{"formula": "Ca4AgPd3Zn2", "sg": "C2", "xc": "r²SCAN", "mean interatomic distance between palladium and its 10 nearest neighbouring atoms [Å]": 2.934, "mean interatomic distance between silver and its 10 nearest neighbouring atoms [Å]": 2.979}
{"formula": "Ba4PdRh7Cd4", "sg": "Cm", "xc": "r²SCAN", "mean interatomic distance between palladium and its 10 nearest neighbouring atoms [Å]": 3.050, "mean interatomic distance between rhodium and its 10 nearest neighbouring atoms [Å]": 3.026}
{"formula": "Ca2Pd2In", "sg": "C2/c", "xc": "r²SCAN", "mean interatomic distance between palladium and its 10 nearest neighbouring atoms [Å]": 3.005}
{"formula": "Pd4Pt2Ge3", "sg": "Amm2", "xc": "r²SCAN", "mean interatomic distance between palladium and its 10 nearest neighbouring atoms [Å]": 2.786}